Calculated properties

La₈Mg₂P₃S₆ (space group R-3m, rhombohedral) | r2SCAN+rVV10 | smallest principal plasma frequency ħω_p 1.28 eV | Ep,mid/Ep,max of the three principal plasma energies 1 | fraction of incident solar radiation absorbed by a flat surface 48 % | T_vis (daylight, 200 nm thick film) 4 % | localized surface plasmon resonance quality factor −ε1/ε2 at 555 nm 0.00 | reflectance at 555 nm 12 %
ZnGa₃ON₃ (space group P3m1, trigonal), temperature: 300, grain: 20 | Boltzmann equation in PET-MAD, on a structure that the potential relaxed and DFT didn't | average lattice thermal conductivity at 300 K for a grain size of 20 nm (BTE, machine-learning potential) 11.54 W/m-K
Sr₂AuSb (space group Fm-3m, cubic), temperature: 300, bands: hse06, carriers: electrons, doping: 19 | phonons at Γ and the response to a field (r2SCAN+rVV10) | static dielectric constant εs (AMSET input) 29.1 | effective polar optical phonon energy ħω_po 17 meV
PtTe (space group P6₃/mmc, hexagonal) | r2SCAN+rVV10, from the optical spectrum | Drude plasma frequency 7.10 eV